Gd contact on BAs(110) by r2SCAN meta-GGA → areal energy density of the interface -2.65 J/m2
Ti₃WC (#221) by r2SCAN meta-GGA → K_0 194 GPa